Computed values

compound, case, method, remark, result
O-O bond scission in adsorbed O₂ to give 2 O* on Ir(111) precovered by 7.8 Cl nm⁻², slab area 1.03 × 10⁻¹⁴ cm² per cell, optB88-vdW//rev-vdW-DF2, "the same calculation in rev-vdW-DF2 missed its lab check on clean surfaces' barriers; the layer rearranges into a higher form than its reference, and a lower one may exist; the search may have missed a lower arrangement of the layer; any barrier to entering the layer is left out", "apparent activation barrier, referenced to the gas-phase reactant -0.87 eV"
reaction Si₃H₈* → SiH₃SiH₂SiH₂* + H* on Si-terminated tetragonal MoSi₂(112) precovered with 9.7 CO per nm², slab area 1.24 × 10⁻¹⁴ cm² per cell, RPBE//rev-vdW-DF2, "the layer has a lower arrangement that the search missed; the surface itself rearranges; counts from the reactant's rearranged layer; the top may be too high, as its layer is in a higher form than the reactant's; may include a further rebuilding of the surface; any barrier to entering the layer is left out; the top lies below the separated reactants or products", "apparent activation barrier, referenced to the gas-phase reactant 2.06 eV"
reaction Ru(CH3)Cp(CO)2* → Ru(cyclo[CCHCHCHCH])(CH3)(CO)2* + H* on Ru(0001) precovered with 6.3 CH3 per nm², slab area 1.59 × 10⁻¹⁴ cm² per cell, rev-vdW-DF2, "this method missed its lab check on clean surfaces' barriers; the layer rearranges into a higher form than its reference, and a lower one may exist; the search may have missed a lower arrangement of the layer; any barrier to entering the layer is left out", "apparent activation barrier, referenced to the gas-phase reactant -0.74 eV"
elementary step Rh(hfac)(CO)₂* → Rh(hfac)(CO)* + CO* on Zn-precovered Rh(111) (15.9 Zn/nm²), "1.57 nm² cell, hfac: hexafluoroacetylacetonate", RPBE//rev-vdW-DF2, "the barrier may be too high, as the path starts above the reactants' lowest state", "apparent activation barrier, referenced to the gas-phase reactant 1.55 eV; TS energy shift, covered minus clean surface, gas-referenced 1.69 eV"